DFT results

a (110)-oriented GaCoFeTi surface (space group F-43m, #216) (6.1 Å thick layer) was studied in PBEsol, where its surface energy per unit area equals 2.60 J m⁻².
Within r2SCAN+D3(BJ)-ATM, a (10-10)-oriented AlCu2Ca surface (space group P63/mmc, #194) (7.3 Å thick layer) is found to have a surface energy per unit area of 1.60 J m⁻².
The (001) surface of Mn5Co2 (space group C2/c) (12.4 Å film) was studied in MEAM (force field), where its surface energy per unit area equals 1.72 J m⁻².
a (010)-oriented Hg3Cd2STe4 surface (space group Cm, #8) (6.8 Å thick layer) was studied in PET-MAD-S 1.6 (machine-learned potential), where its surface energy per unit area equals 0.25 J m⁻².
a (100)-oriented Zn3Sr surface (space group C2/m, #12) (6.1 Å thick layer) was studied in PBEsol, where its surface energy per unit area equals 0.70 J m⁻².
a (110)-oriented Zn4AgSr5 surface (space group P4/mmm, #123) (5.4 Å thick layer) was studied in PBEsol, where its surface energy per unit area equals 0.54 J m⁻².
a (010)-oriented zinc selenide surface (space group Pmmn, #59) (18.4 Å thick layer) was studied in PBEsol+D3 (remark: doubtful: it includes the strain energy of another functional's geometry), where its surface energy per unit area equals 0.38 J m⁻². When ZnSe (F-43m) is measured, the surface energy is 0.6 J/m² ((110) face, fracture energy, fracture experiments).
a (110)-oriented AlLiRb2H6 surface (space group Fm-3m, #225) (8.4 Å thick layer) was studied in MACE-MPA-0 (machine-learned potential), where its surface energy per unit area equals 0.39 J m⁻².
The (110) surface of Hf2NiC (space group Cmcm) (13.1 Å film) was studied in PBEsol, where its surface energy per unit area equals 2.75 J m⁻².
Within PET-MAD-S 1.6+D3(BJ) (machine-learned potential), the (010) surface of BaAuSbTe3 (space group P21/m) (8.9 Å film) is found to have a surface energy per unit area of 0.42 J m⁻².
a (001)-oriented β-iron monoboride surface (space group Pnma, #62) (4.0 Å thick layer) was studied in PBEsol, where its surface energy per unit area equals 3.18 J m⁻².
a (100)-oriented EuFCl surface (space group P4/nmm, #129) (4.0 Å thick layer) was studied in r2SCAN, where its surface energy per unit area equals 0.39 J m⁻².
Within r2SCAN, a (110)-oriented CuAgCa4N2 surface (space group Amm2, #38) (4.3 Å thick layer) is found to have a surface energy per unit area of 1.31 J m⁻².
Within PET-MAD-S 1.6 (machine-learned potential), a (10-10)-oriented alpha-nickel(II) sulfide surface (space group P63/mmc, #194) (5.9 Å thick layer) is found to have a surface energy per unit area of 0.38 J m⁻².
a (10-11)-oriented Sn4Pt2Rh surface (space group R-3m, #166) (10.9 Å thick layer) was studied in PBEsol, where its surface energy per unit area equals 0.97 J m⁻².
a (10-10)-oriented RhZrAs surface (space group P-62m, #189) (5.7 Å thick layer) was studied in r2SCAN (remark: doubtful: the cells may differ in a second way, such as a distortion that only some of them made, so their differences needn't come from the stated change), where its surface energy per unit area equals 1.97 J m⁻².